compound & space group & case & functional & calculated smallest direct gap [eV] & measured \\
\hline
CdZn$_{3}$S$_{3}$Te(010) slab & Cm & 9.9 Å slab & HSE12s & 2.740 & - \\
ordered PtSe$_{1.5}$Te$_{0.5}$ & C2/m & two-dimensional crystal, 2 monolayers & HSE06 & 0.919 & - \\
InSbSnS(11$\bar{2}$0) slab & R3m & 4.8 Å slab & PBEsol & 1.444 & - \\
PbTe$_{2}$(001) slab & Pa$\bar{3}$ & 11.4 Å slab & HSEsol & 0.899 & - \\
ScOCl & Pmmn & - & SG4 & 4.218 & - \\
Zr2TiS4Se2 & Cm & sheet, 1 layer & HSE06+D3(BJ) & 1.376 & - \\
α-RuP$_{4}$(010) slab & P2$_{1}$/c & 9.3 Å slab & HSE06 & 1.217 & bulk RuP4 (r, CdP4 type, P21/c): band gap = 0.38 eV (powder, 300 to 500 K, thermal gap, twice the resistivity activation energy, resistivity vs temperature) \\
AlSiP$_{3}$(001) slab & Pnma & 9.1 Å slab & WC & 0.569 & - \\
KCNS & Pbcm & (010) surface, 16.4 Å film & vdW-DF-C09 & 4.164 & - \\
Cs$_{5}$AgBr$_{4}$(110) slab & I4/mmm & 3.6 Å slab & PBEsol & 2.312 & - \\
NaSe(11$\bar{2}$0) slab & P6$_{3}$/mmc & 7.0 Å slab & HSE06 & 1.686 & - \\
Rb$_{2}$PdP$_{2}$ & Cmcm & - & HSEsol & 2.067 & - \\
Ba$_{2}$SiO$_{4}$ & P2$_{1}$/m & - & HSE12s & 6.273 & - \\
CdHg$_{4}$S$_{2}$Se$_{3}$ & I$\bar{4}$m2 & - & HSE06 & 0.249 & - \\
Cs2NaVO4 & P21/m & (010) surface, 15.3 Å film & HSE03+SOC & 4.738 & - \\
MgPbSnSe$_{3}$(11$\bar{2}$0) slab & P3m1 & 8.3 Å slab & HSEsol & 2.109 & - \\